DFT results

## Hf$_6$SiAs$_2$ (P3, No. 143)
PBEsol results
formation energy from the elements: -0.80 eV/atom

## HfWAg (P4/nmm)
PBEsol results
formation energy from the elements: -0.06 eV/atom

## Ca-Ni-Cu compound Ca$_2$Ni$_2$Cu (Immm, No. 71)
SevenNet-l3i5 (machine-learned potential) results
formation energy from the elements: -0.16 eV/atom

## Ag$_2$Mn$_2$TiSe$_6$ (silver manganese titanium selenide) (P$\bar{3}$1m, No. 162)
PBEsol results
formation energy from the elements: -0.45 eV/atom